Calculated properties

Within r²SCAN+rVV10, cubic Ta(110)/rhombohedral NaScO2(10-14) (remark: this method failed a lab check: work of separation) is found to have a work of separation of 1.09 J m⁻².
Within r²SCAN+rVV10, Fd-3m ZnRh2O4(100) on F-43m TaRuSb(100) is found to have a work of separation of 4.19 J m⁻², a d_min (film–substrate) of 1.89 Å and an interfacial dipole energy of 1.05 eV.
Within r²SCAN+rVV10, hexagonal La10Si8O3(10-10)/cubic Au(110) is found to have a work of separation of 2.98 J m⁻², a d_min (film–substrate) of 2.36 Å and a contact potential difference of -2.13 eV.
rhombohedral RbLuO2(10-14)/orthorhombic Y3TaO7(110) was studied in r²SCAN+rVV10, where its work of separation equals 1.23 J m⁻², its d_min (film–substrate) equals 2.18 Å and its interfacial dipole energy equals -2.28 eV.
cubic LaMg(111)/tetragonal Nb5Si3(101) was studied in r²SCAN+rVV10, where its work of separation equals 2.86 J m⁻², its d_min (film–substrate) equals 2.63 Å and its contact potential difference equals -1.46 eV.
rhombohedral LaAlO3(11-20)/tetragonal CuInS2(110), coincidence cell 2 was studied in r²SCAN+rVV10, where its work of separation equals 1.37 J m⁻², its d_min (film–substrate) equals 2.19 Å and its interfacial dipole energy equals -0.965 eV.
trigonal Sb2Te(0001)/orthorhombic NiGe(001) was studied in r²SCAN+rVV10, where its work of separation equals 1.03 J m⁻², its d_min (film–substrate) equals 2.51 Å and its contact potential difference equals -0.250 eV.
orthorhombic NdRhO3(100)/monoclinic BiVO4(010) was studied in r²SCAN+rVV10, where its work of separation equals 1.62 J m⁻², its d_min (film–substrate) equals 2.05 Å and its interfacial dipole energy equals -1.05 eV.
cubic Li(100)/tetragonal NbIr(110), coincidence cell 3 was studied in r²SCAN+rVV10, where its work of separation equals 2.37 J m⁻², its d_min (film–substrate) equals 2.54 Å and its contact potential difference equals -1.70 eV.
hexagonal Ta3AlC2(0001)/cubic TaN(100) was studied in r²SCAN+rVV10, where its work of separation equals 3.75 J m⁻², its d_min (film–substrate) equals 2.23 Å and its contact potential difference equals 1.93 eV.
cubic SrTe(100)/tetragonal PtS(001) was studied in r²SCAN+rVV10, where its work of separation equals 0.436 J m⁻², its d_min (film–substrate) equals 3.25 Å and its interfacial dipole energy equals -1.08 eV.
P63/mmc AuSn(0001) on Fm-3m Cu(111) was studied in r²SCAN+rVV10, where its work of separation equals 2.60 J m⁻², its d_min (film–substrate) equals 2.54 Å and its contact potential difference equals -0.204 eV.
Within r²SCAN+rVV10, cubic PbS(110)/orthorhombic InVO4(001) is found to have a work of separation of 1.03 J m⁻², a d_min (film–substrate) of 2.32 Å and an interfacial dipole energy of -0.0427 eV.
tetragonal TaP(101)/cubic PrMg2(110) was studied in r²SCAN+rVV10, where its work of separation equals 3.04 J m⁻², its d_min (film–substrate) equals 2.47 Å and its contact potential difference equals 2.29 eV.
Within r²SCAN+rVV10, Fm-3m Au(111) on Pmn21 Cu2CdSiSe4(010) (remark: this method failed a lab check: work of separation) is found to have a work of separation of 0.870 J m⁻².
orthorhombic La3TaO7(100)/orthorhombic MoO3(100) was studied in r²SCAN+rVV10, where its work of separation equals 0.594 J m⁻², its d_min (film–substrate) equals 2.75 Å and its interfacial dipole energy equals -3.43 eV.
Fd-3m ZrMo2(100) on P-43m Cu3VS4(100) was studied in r²SCAN+rVV10 (remark: this method failed a lab check: work of separation), where its work of separation equals 2.92 J m⁻².
hexagonal Tc(10-10)/rhombohedral KDyS2(10-14) was studied in r²SCAN+rVV10 (remark: this method failed a lab check: work of separation), where its work of separation equals 1.88 J m⁻².
R-3m KSmS2(10-14) on C2/m Ga2O3(100) was studied in r²SCAN+rVV10, where its work of separation equals 0.470 J m⁻², its d_min (film–substrate) equals 2.47 Å and its interfacial dipole energy equals -0.672 eV.
cubic Mg2Si(111)/trigonal La2O3(0001) was studied in r²SCAN+rVV10, where its work of separation equals 0.964 J m⁻², its d_min (film–substrate) equals 2.01 Å and its interfacial dipole energy equals 0.564 eV.
tetragonal Sn(100)/cubic LaMg2(110) was studied in r²SCAN+rVV10, where its work of separation equals 2.12 J m⁻², its d_min (film–substrate) equals 2.93 Å and its contact potential difference equals 0.819 eV.
cubic Nb(100)/tetragonal SnO2(110), coincidence cell 2 was studied in r²SCAN+rVV10 (remark: this method failed a lab check: work of separation), where its work of separation equals 3.36 J m⁻².
the polar orthorhombic hafnia-structured HfO2(100)–Ir(001) interface was studied in r²SCAN+rVV10 (remark: this method failed a lab check: a work of adhesion's change between two substrates), where its work of separation equals 1.97 J m⁻², its W_adh (upper limit 2 × metal surface energy) equals 1.97 J m⁻² and its contact angle (CA) equals 116 degrees.
cubic NiSi2(111)/rhombohedral PtTe(0001) was studied in r²SCAN+rVV10, where its work of separation equals 1.15 J m⁻², its d_min (film–substrate) equals 2.61 Å and its contact potential difference equals 0.0538 eV.
hexagonal Mo2GaC(0001)/cubic TiN(100) was studied in r²SCAN+rVV10, where its work of separation equals 2.86 J m⁻², its d_min (film–substrate) equals 2.26 Å and its contact potential difference equals 1.95 eV.
GaSe(0001) (P63/mmc)/tetragonal TeO2(110) was studied in r²SCAN+rVV10, where its work of separation equals 0.183 J m⁻², its d_min (film–substrate) equals 3.44 Å and its interfacial dipole energy equals 0.0608 eV.
hexagonal Ti2GaN(0001)/cubic ZrC(100) was studied in r²SCAN+rVV10, where its work of separation equals 3.65 J m⁻², its d_min (film–substrate) equals 2.17 Å and its contact potential difference equals 0.759 eV.
Fm-3m Th(111) on P63/mmc Nb4AlC3(0001) was studied in r²SCAN+rVV10, where its work of separation equals 3.20 J m⁻², its d_min (film–substrate) equals 2.89 Å and its contact potential difference equals -1.01 eV.
Within r²SCAN+rVV10, hexagonal NiSb(10-11)/hexagonal WC(10-10) is found to have a work of separation of 3.21 J m⁻², a d_min (film–substrate) of 1.94 Å and a contact potential difference of -0.950 eV.
cubic TmN(100)/orthorhombic Cu2HgSiSe4(110) was studied in r²SCAN+rVV10, where its work of separation equals 0.728 J m⁻², its d_min (film–substrate) equals 1.96 Å and its interfacial dipole energy equals -1.45 eV.
cubic Pt(111)/trigonal PdTe2(0001) was studied in r²SCAN+rVV10, where its work of separation equals 2.14 J m⁻², its d_min (film–substrate) equals 2.53 Å and its contact potential difference equals 0.913 eV.
Within r²SCAN+rVV10, the polar orthorhombic hafnia-structured ZrO2(210)–Pd(111) interface (remark: this method failed a lab check: a work of adhesion's change between two substrates) is found to have a work of separation of 1.42 J m⁻², a W_adh (upper limit 2 × metal surface energy) of 1.42 J m⁻² and a contact angle (CA) of 104 degrees.